Computed values

Within r2SCAN+rVV10, AcCoC2 [P41] is found to have a mass density of 8.94 g/cm³, a formation energy ΔE$_{cp}$ relative to the most competing phases of 6 meV per atom and an atomization energy per atom of 6.26 eV atom⁻¹.

Within DFT-r2SCAN, cubic Hf$_{27}$N$_{26}$ [Fm$\bar{3}$m, #225] is found to have a mass density of 13.76 g/cm³, a formation energy ΔE$_{cp}$ relative to the most competing phases of 37 meV per atom, an atomization energy per atom of 7.44 eV atom⁻¹ and a DOS(E$_F$) of 0.29 per eV per atom.

monoclinic WSi$_2$ [P2/m, #10] was studied in DFT-r2SCAN, where its mass density equals 9.92 g/cm³, its formation energy ΔE$_{cp}$ relative to the most competing phases equals 27 meV per atom, its atomization energy per atom equals 6.05 eV atom⁻¹ and its DOS(E$_F$) equals 0.04 per eV per atom. As measured, WSi2 (tetragonal MoSi2 type, I4/mmm) has a density of 9.88 g/cm³.

hexagonal Sr$_2$AuSi$_3$ [P6/mmm, #191] was studied in revTPSS, where its mass density equals 5.45 g/cm³ and its DOS(E$_F$) equals 0.28 per eV per atom.

Within DFT-r2SCAN, tetragonal BaAg$_2$O$_2$ [I4$_1$/amd, #141] is found to have a mass density of 6.89 g/cm³, a formation energy ΔE$_{cp}$ relative to the most competing phases of 16 meV per atom and an atomization energy per atom of 3.96 eV atom⁻¹.

orthorhombic PbIn$_2$Te$_3$ [Immm, #71] was studied in r2SCAN+rVV10, where its mass density equals 7.24 g/cm³, its formation energy ΔE$_{cp}$ relative to the most competing phases equals 62 meV per atom, its atomization energy per atom equals 3.02 eV atom⁻¹ and its DOS(E$_F$) equals 0.49 per eV per atom.

Within DFT-r2SCAN, cubic TcO$_3$ [Pm$\bar{3}$m, #221] is found to have a mass density of 4.66 g/cm³, an atomization energy per atom of 5.14 eV atom⁻¹ and a DOS(E$_F$) of 0.239 per eV per atom.

Within r2SCAN+D4, tetragonal ScPTe [P4/nmm, #129] is found to have a mass density of 5.02 g/cm³ and a DOS(E$_F$) of 0.51 per eV per atom.

Within DFT-PBEsol, monoclinic CaAlTiN$_3$ [Cc, #9] is found to have a mass density of 3.36 g/cm³ and a formation energy ΔE$_{cp}$ relative to the most competing phases of 51 meV per atom.

Within r2SCAN+D4, Sb2OTe2 [R-3m] is found to have a mass density of 6.48 g/cm³.

Within DFT-r2SCAN, monoclinic PaGe [C2/m, #12] (non-spin-polarized) is found to have a mass density of 11.03 g/cm³, an atomization energy per atom of 5.58 eV atom⁻¹ and a DOS(E$_F$) of 1.776 per eV per atom.

triclinic GaCrVO$_4$Cl [P$\bar{1}$, #2] was studied in r2SCAN+U, where its mass density equals 4.34 g/cm³ and its formation energy ΔE$_{cp}$ relative to the most competing phases equals 42 meV per atom.

rhombohedral (SF$_3$)(BF$_4$) [R3, #146] was studied in optB86b-vdW, where its mass density equals 1.93 g/cm³ and its formation energy ΔE$_{cp}$ relative to the most competing phases equals 33 meV per atom.

Within DFT-r2SCAN, triclinic Mg$_2$TiO$_3$ [P$\bar{1}$, #2] is found to have a mass density of 4.07 g/cm³, a formation energy ΔE$_{cp}$ relative to the most competing phases of 52 meV per atom and an atomization energy per atom of 5.64 eV atom⁻¹.

Within DFT-r2SCAN, tetragonal ZrAlGe$_2$ [P4/mmm, #123] is found to have a mass density of 6.21 g/cm³, a formation energy ΔE$_{cp}$ relative to the most competing phases of 237 meV per atom, an atomization energy per atom of 4.51 eV atom⁻¹ and a DOS(E$_F$) of 0.45 per eV per atom.

NiCoO3 [P-1] was studied in r2SCAN+U, where its mass density equals 6.02 g/cm³.

Within r2SCAN+U, orthorhombic GaVO$_4$ [Cmcm, #63] is found to have a mass density of 4.46 g/cm³ and a formation energy ΔE$_{cp}$ relative to the most competing phases of -14 meV per atom.

tetragonal Sc$_4$Ir$_8$GaAl$_2$Sn [P4/mmm, #123] was studied in DFT-PBEsol, where its mass density equals 13.42 g/cm³, its formation energy ΔE$_{cp}$ relative to the most competing phases equals 14 meV per atom and its DOS(E$_F$) equals 0.31 per eV per atom.

Within DFT-r2SCAN, SiTe2 [I-42d] is found to have a mass density of 4.53 g/cm³, a formation energy ΔE$_{cp}$ relative to the most competing phases of 7 meV per atom and an atomization energy per atom of 3.17 eV atom⁻¹. When SiTe2 (phase not stated) is measured, the density is 4.39 g/cm³.

Within DFT-r2SCAN, rhombohedral PbSc$_3$Te$_6$ [R$\bar{3}$, #148] is found to have a mass density of 5.73 g/cm³, a formation energy ΔE$_{cp}$ relative to the most competing phases of 74 meV per atom, an atomization energy per atom of 3.95 eV atom⁻¹ and a DOS(E$_F$) of 0.34 per eV per atom.

orthorhombic Rh$_3$IrW$_2$O$_{12}$ [Cmm2, #35] was studied in r2SCAN+U, where its mass density equals 9.03 g/cm³ and its formation energy ΔE$_{cp}$ relative to the most competing phases equals 33 meV per atom.

Within r2SCAN+rVV10, monoclinic BaSbAs [P2$_1$/m, #11] is found to have a mass density of 5.74 g/cm³, a formation energy ΔE$_{cp}$ relative to the most competing phases of -11 meV per atom, an atomization energy per atom of 3.64 eV atom⁻¹ and a DOS(E$_F$) of 0.32 per eV per atom.

Au3ScO6 [P-1] was studied in DFT-r2SCAN, where its mass density equals 9.01 g/cm³, its formation energy ΔE$_{cp}$ relative to the most competing phases equals -19 meV per atom and its atomization energy per atom equals 4.23 eV atom⁻¹.

Within DFT-PBEsol, BiGaO3 [R3c] is found to have a mass density of 9.01 g/cm³ and a formation energy ΔE$_{cp}$ relative to the most competing phases of 26 meV per atom.

Ca4MgIr [F-43m] was studied in DFT-r2SCAN, where its mass density equals 3.46 g/cm³, its formation energy ΔE$_{cp}$ relative to the most competing phases equals 18 meV per atom, its atomization energy per atom equals 3.10 eV atom⁻¹ and its DOS(E$_F$) equals 0.63 per eV per atom.

orthorhombic AlBi2Cs3 [Pbca] was studied in r2SCAN+rVV10, where its mass density equals 5.03 g/cm³, its formation energy ΔE$_{cp}$ relative to the most competing phases equals 32 meV per atom and its atomization energy per atom equals 2.34 eV atom⁻¹.

orthorhombic CaV$_4$O$_{11}$ [Cmcm, #63] was studied in DFT-r2SCAN, where its mass density equals 2.83 g/cm³, its formation energy ΔE$_{cp}$ relative to the most competing phases equals 23 meV per atom and its atomization energy per atom equals 5.90 eV atom⁻¹.

tetragonal LiBiSiS$_4$ [P4/nbm, #125] was studied in r2SCAN+rVV10, where its mass density equals 3.98 g/cm³, its formation energy ΔE$_{cp}$ relative to the most competing phases equals 52 meV per atom and its atomization energy per atom equals 3.83 eV atom⁻¹.

orthorhombic YRhGe [Pnma, #62] was studied in DFT-r2SCAN, where its mass density equals 7.83 g/cm³, its formation energy ΔE$_{cp}$ relative to the most competing phases equals -31 meV per atom, its atomization energy per atom equals 5.53 eV atom⁻¹ and its DOS(E$_F$) equals 0.40 per eV per atom.

monoclinic ordered Hf$_{0.75}$Ti$_{0.25}$NiGe [Pm, #6] was studied in DFT-r2SCAN, where its mass density equals 10.37 g/cm³, its formation energy ΔE$_{cp}$ relative to the most competing phases equals 44 meV per atom, its atomization energy per atom equals 5.57 eV atom⁻¹ and its DOS(E$_F$) equals 0.12 per eV per atom.

Within DFT-r2SCAN, monoclinic ScTeSe [C2/m, #12] is found to have a mass density of 5.29 g/cm³ and an atomization energy per atom of 4.32 eV atom⁻¹.

Within DFT-r2SCAN, orthorhombic GdBiFe$_2$O$_6$ [Pmn2$_1$, #31] is found to have a mass density of 8.13 g/cm³, a formation energy ΔE$_{cp}$ relative to the most competing phases of 30 meV per atom and an atomization energy per atom of 5.37 eV atom⁻¹.